Si₂SO₃ (#9) (P1 configuration, 54% heteroatomic pairs) was studied in DFT-PBEsol, where its energy relative to the C2 order with 54% unlike pairs equals -6.966 meV/atom.